| compound | symmetry | method | remark | calculated energy band gap [eV] |
|---|---|---|---|---|
| Al2CS | Pna2_1 | r²SCAN | - | 3.17 |
| BeAl2SnAs4 | I-42m | HSE06 | - | 1.54 |
| Ca2La2NiO6(O2) | P2_1/c | DD-r2SCANH with spin-orbit coupling | - | 3.28 |
| Mg11Fe4O15 | Immm | r²SCAN | - | 0.78 |
| Al2Si2O7 | C2/c | an optimally tuned hybrid | - | 9.28 |
| YZrSiS2 | P4/nmm | r²SCAN | - | 0.00 |
| Ba2Al2SnGeN6 | P2_1 | HSE06 | - | 2.61 |
| Li2BeC6H3 | P-3c1 | r2SCAN+rVV10 | - | 0.00 |
| ErCuO2 | R-3m | DD-r2SCANH | 4f levels left out | 4.58 |
| Bi2V2WMoO14 | P-1 | HSE06 | - | 3.07 |
| ScTi3Sn7SbO16 | P2/m | HSE06 | - | 1.85 |
| CeHf6O9N3 | P1 | HSE06 | - | 2.92 |
| Mg2ZnBeTe4 | Pc | HSE06 | - | 3.20 |
| Y4Ag2Sb | I-42d | r2SCAN+rVV10 | - | 0.00 |
| SrZn15S16 | Pmn2_1 | r2SCANh | - | 3.37 |
| RbAu | Cmcm | HSE06+D3 | - | 0.16 |
| HgW2Se2S2 | P-3m1 | r²SCAN | - | 0.82 |
| AgBi2O2(PO4) | Pna2_1 | G0W0 with spin-orbit coupling | - | 3.90 |
| Li7CuGa8Te16 | P-4 | DD-RSH-CAM with spin-orbit coupling | - | 2.36 |
| Pr6Dy9H4O15F11 | Cm | HSE06 | 4f levels left out | 5.37 |
| Rh2Cu2Zn2Ge | I4/mmm | HSE06 | - | 0.00 |
| FeAuO3 | Pnma | r2SCAN+U | - | 1.50 |
| MgBe3Te4 | Pmn2_1 | HSE06 | - | 3.04 |
| La6Sc4Al5BO24 | I-4c2 | HSE06 | - | 4.75 |